First-principles data

Compound & Space group & Case & Theory & Remark & Result \\
\hline
HfO$_{2}$ (polar orthorhombic Pca2₁) doped with Sc on 6.25% of the cation sublattice and charge-balanced by vacancies on 1.56% of O sites & - & (001) thin film, in-plane biaxial strain -2%, one Hf$_{30}$Sc$_{2}$O$_{63}$ quasirandom supercell, homogeneous ferroelectric switching along the Pbcm path in which O²⁻ penetrates the cation planes & r2SCAN+rVV10 & - & volume per cation site at the transition state 32.05 Å3; theoretical E$_{gap}$ (at the transition state) 3.55 eV \\
non-crystalline Ga-Zn oxide of metal composition Ga:Zn = 1:1 & - & O atom (bonded to 3 Ga; 3.17 Å from the defect) at an O vacancy (charge 0; the missing O was bonded to 2 Ga and 1 Zn; nearest metals Zn at 1.4 Å, Ga at 1.7 Å, Ga at 3.0 Å, Ga at 3.1 Å and Ga at 3.4 Å) & LAK on r2SCAN geometries & such values missed their lab check; a learned potential made the glass & ¹⁷O quadrupolar coupling constant C_Q 5.43 MHz \\
Nb & Im-3m, No. 229 & solute Rh atoms & r2SCAN & this method missed its lab check on differences between solutes & equilibrium E$_{a}$ for diffusion via vacancies, from the ground-state site 4.17 eV \\
single Ag adatom on clean TiC(100) & - & - & transition-state theory on RPBE with r2SCAN+rVV10's prefactor & the same calculation in r2SCAN+rVV10 missed its lab check on barriers & single-path hopping rate in the most favorable direction at 25 °C 7.1e+07 s⁻¹; single-path hopping rate in the most favorable direction at 100 °C 4.1e+08 s⁻¹; single-path hopping rate in the most favorable direction at 250 °C 3.1e+09 s⁻¹; single-path hopping rate in the most favorable direction at 400 °C 9.5e+09 s⁻¹ \\
amorphous InGaZnO$_{4}$ with 6.9 OH/nm² & - & band of the bend of OH bonded to two Zn (the lower in wavenumber of 2 such; one mode per cell) at the reacting site before the step O-H* + Si(OEt)4 → O-Si(OEt)3* + EtOH, cell area 1.2 nm² & r2SCAN+rVV10 & not checked against measurements; one small patch, and a learned potential made the glass; less sure, as it couples to atoms that were held & surface-normal component of the infrared intensity per cell 4.0 km/mol \\
ZnSnO$_{3}$ in the amorphous state & - & reaction Zn-O + H2 → Zn-H + H-O of one molecule with one Zn-O bond, at one 2 Å bond of the attacked ZnO4 unit, selected for low transition-state energy, the leaving O bound to 1 Zn and 2 Sn at 102° and 117° from the bond & r2SCAN+rVV10 & a learned potential made the glass; other bonds change too & ΔE$_{ZPE}$ (free gas + empty glass → pre-reactive complex) 0.17 eV \\
single Ni interstitial in H-free a-SiOC containing 9% C & - & q = +1, midgap Fermi level, mean over the most stable site in each supercell & r2SCAN+rVV10 on r2SCAN geometries & not checked against measurements; the glass is a bond-switching model & solution energy relative to bulk Ni 2.32 eV; solution energy relative to an isolated Ni atom -2.53 eV \\
cobalt silicide CoSi & P2$_{1}$3, No. 198 & unsupported (100) film with a thickness of 0.66 nm, made, ordered adsorption of 5.2 Cl atoms per nm² on the upper surface of a film 12 atomic layers thick, both surfaces ending in Co/Si and cut 0.87 Å above the next Co/Si layer, current flow at 300 K along the in-plane <100> direction that conducts better & r2SCAN & not checked against measurements; a lower magnetic state may have been missed; magnetic here, unlike the bulk, perhaps spuriously; functionals differ widely on its moments; very sensitive to the Fermi level & ballistic-limit G/W 1.57 G₀/nm; Sharvin conductance per unit cross section G$_{Sh}$/A 0.184 ×10¹⁵ S/m²; (G$_{bal}$/A)/(G$_{bal}$/A)_bulk 2.81; (σ/τ)/(σ/τ)_bulk at equal constant τ 3.14; majority-spin fraction of the ballistic conductance 65 %; ballistic conductance ratio G/G$_{clean}$ (same crystallographic direction) 0.454 \\
clean W(110) & - & band of the C-H stretch of CH bonded to two C and W (the highest in wavenumber of 3 such; 2 modes per cell) at the reacting site after the step aniline → NHPh* + H* (aniline dissociates at a bond to H), cell area 1.1 nm² & PBEsol & such values missed their lab check in r2SCAN+rVV10; the product may have lower forms & ω$_{harm}$ (intensity-weighted mean) 3084 cm^-1 \\
reaction of adsorbed BH$_{3}$ with adsorbed I to give adsorbed BH$_{2}$ and adsorbed HI on Mo(321) pre-covered with 6.3 I atoms per nm² & - & surface cell area 1.11 nm² & rev-vdW-DF2 & this method missed its lab check on clean surfaces' barriers; the barrier may be too high, as the path starts above the reactants' lowest state; the layer rearranges into a higher form than its reference, and a lower one may exist & activation energy relative to the separately adsorbed reactants 2.21 eV; ΔΔE_TS (covered − clean, each vs. gas phase) 1.20 eV \\
NiGa & Pm-3m & cleavage on the (111) plane, cut between atomic planes 0.83 Å apart, with Ga outermost on one side and Ni on the other & r2SCAN & - & traction at a rigid opening displacement of 1.05 Å 16.9 GPa; traction at a rigid opening displacement of 1.4 Å 14.8 GPa; traction at a rigid opening displacement of 1.9 Å 7.43 GPa; traction at a rigid opening displacement of 2.6 Å 3.79 GPa; traction at a rigid opening displacement of 3.6 Å 1.16 GPa \\
monoclinic HfO$_{2}$ & P2$_{1}$/c, No. 14 & Lu–W defect pair ($\mathrm{Lu_{Hf}}$–$\mathrm{W_{Hf}}$), charge 0, spin 1/2, about C1 symmetry, nucleus: O with 1 W at 1.93 Å and 2 Hf at 2.15 to 2.17 Å, 1.93 Å from the atom with the most spin & r2SCAN on HSE06 geometries & in a test radical the isotropic part was over 25% off the all-electron value & isotropic ¹⁷O hyperfine constant A$_{iso}$ -0.05 MHz; A$_{dip}$(¹⁷O) (A∥ = A$_{iso}$ + 2A_dip) -5.42 MHz \\
amorphous AlN & - & reaction Al-N + H2S → Al-SH + H-N of one molecule with one Al-N bond, at one 1.81 Å bond picked for a low transition state and for a low product, with the attacked Al bonded to 4 N, and the leaving N to 4 Al at angles of 86°, 109° and 126° to the bond, with the molecule beside it, before it reacts & r2SCAN+rVV10 & a learned potential made the glass; other bonds change too & Bader atomic charge Q of the attacked aluminum centre 2.41 e; Bader charge on the leaving N atom -2.37 e; Bader charge on the S atom of the molecule -0.28 e; Bader charge of the transferred hydrogen -0.02 e \\
single Hf adatom on clean NiAl(110) & - & - & transition-state theory on RPBE with r2SCAN+rVV10's prefactor & the same calculation in r2SCAN+rVV10 missed its lab check on barriers & single-path hopping rate in the most favorable direction at 25 °C 840 s⁻¹; single-path hopping rate in the most favorable direction at 100 °C 74000 s⁻¹; single-path hopping rate in the most favorable direction at 250 °C 1.2e+07 s⁻¹; single-path hopping rate in the most favorable direction at 400 °C 2.1e+08 s⁻¹ \\
amorphous In-Ga-Zn-O (In:Ga:Zn = 3:1:1) & - & In atom (neighbours O at 2.00, 2.03, 2.05 and 2.12 Å; nearest metal Ga at 3.13 Å; 2.39 Å from the defect) at an O vacancy (charge +2; the missing O was bonded to 3 In and 1 Zn; nearest metals Zn at 2.1 Å, In at 2.3 Å, In at 2.4 Å, In at 2.6 Å and Ga at 3.8 Å) & r2SCAN & such values missed their lab check, which had only other elements; a learned potential made the glass & C_Q(¹¹⁵In) 197 MHz; η$_{Q}$ 0.89 \\
amorphous GeS2 & - & one NH3 molecule, at one cell's bottleneck, centred 2.67 Å from the nearest atom of the undisturbed glass, closest contact H to S 2.60 Å, at the transition state & r2SCAN+rVV10 & a learned potential made the glass; one of the path's saddles is unconfirmed, so the barrier may be too low; a lower path may be missing & highest harmonic frequency from the guest-only partial Hessian 3560 cm^-1; 2nd largest harmonic wavenumber of the guest species with the host immobilized 3550 cm^-1; harmonic wavenumber ν̃ of the 3rd highest guest mode in a rigid glass matrix 3430 cm^-1; 4th highest harmonic vibrational wavenumber of the guest in the rigid glass 1640 cm^-1; 5th highest harmonic vibrational wavenumber of the guest in the rigid glass 1620 cm^-1; 6th highest harmonic vibrational wavenumber of the guest in the rigid glass 1030 cm^-1 \\
gas-phase reaction WO(OH)2Cl2 + H2O → WO(OH)3Cl + HCl & - & - & ωB97M-V//ωB97X-D3(BJ) & this method missed its lab check on transition metals' reaction enthalpies & H(products) − H(reactants) at 298 K 7.7 kJ mol⁻¹; ΔG$_{r}$ at 1 bar and 100 °C 8.5 kJ mol⁻¹; ΔG$_{r}$ at 1 bar and 200 °C 8.5 kJ mol⁻¹; ΔG$_{r}$ at 1 bar and 300 °C 8.5 kJ mol⁻¹; ΔG$_{r}$ at 1 bar and 400 °C 8.3 kJ mol⁻¹ \\
zircon-type ZrSiO$_{4}$ & - & La–N defect pair ($\mathrm{La_{Zr}}$–$\mathrm{N_{O}}$), charge 0, spin 1, about Cs symmetry, nucleus: Si with 3 O at 1.58 to 1.60 Å and 1 N at 1.79 Å, 1.79 Å from the atom with the most spin & DD-PBE0 on HSE06 geometries & the ground state is unsure; the isotropic part lacks core polarization & isotropic hyperfine interaction with the ²⁹Si nucleus 24.5 MHz; anisotropic ²⁹Si hyperfine constant b (A∥ = a + 2b) -0.35 MHz \\
InAs:Zr (F-43m, N_Zr = 5.6×10²⁰ cm⁻³, 3.12% of In sites) & - & periodic array of neutral dopants, at the undoped r2SCAN+rVV10 lattice, site symmetry 222, no spin-orbit coupling & r2SCAN & the same calculation in HSE06 missed its lab check; another form is close in energy, and other methods may prefer it; dopant states pin the Fermi level, so the carrier count is an estimate & theoretical doping-induced band gap change between the host-like band edges 0.190 eV \\
2D NbOI$_{2}$ (monolayer, NbOI$_{2}$ prototype) & - & at +2% strain along the halogen-bridged axis with the other axis held, uniform polarization reversal at fixed lattice & HSE06 on r2SCAN+rVV10 geometries & not checked against measurements; not at this method's own saddle & switching barrier 28.96 meV per 8-atom cell \\
4H-SiC & - & Be–P defect pair ($\mathrm{Be_{Si}}$–$\mathrm{P_{Si}}$), lowest-energy configuration for each charge state & HSE06 & not checked against measurements & lowest eigenvalue of the elastic dipole tensor in charge state -1, with the Fermi level at the VBM (positive for lattice expansion) -7.2 eV; elastic dipole tensor, middle principal component, q = -1, E$_{F}$ at VBM, positive if the defect expands the lattice -6.5 eV; maximum principal elastic dipole, charge -1, E$_{F}$ − E$_{VBM}$ = 0 (positive for expansion) -2.4 eV \\
wurtzite ZnO & P63mc & Ga on Zn's site next to a vacancy of Zn, net spin 1 μB at charge 0 and 0 μB at charge -1 & r2SCAN & such energies were too low in their lab check & vertical photoluminescence energy for electron capture at charge 0 0.70 eV; E$_{opt}$ (vertical), electron photoionization to the conduction band from charge -1 1.24 eV; E$_{abs}$ for hole photoemission to the valence band from q = 0 (vertical) 0.56 eV \\
defect complex of an oxygen vacancy and an added fluorine atom near the a-La$_{2}$O$_{3}$/a-SiO$_{2}$ heterointerface & - & 0.5 Å from interface 1 on the amorphous La$_{2}$O$_{3}$ side & TASK & one site in one model; a metastable level in HSE06; includes a wider rearrangement of the stack; the same calculation in HSE06 missed its lab check & (+1/0) charge transition level above the a-La$_{2}$O$_{3}$ VBM 4.41 eV; (0/-1) charge transition level above the a-La$_{2}$O$_{3}$ VBM 2.18 eV \\
Zn(C$_{2}$H$_{5}$)$_{2}$ on Rh(111) with 5.0 preadsorbed C$_{2}$H$_{5}$ per nm² & - & surface cell area 1.01 nm² & r2SCAN+rVV10//rev-vdW-DF2 & the same calculation in rev-vdW-DF2 missed its lab check on clean surfaces; an adsorbed state may be short-lived; only a state on top of the layer, and a chemisorbed one may have been missed; the slab's lower magnetic state isn't used & energy of adsorption (negative = exothermic) -0.64 eV \\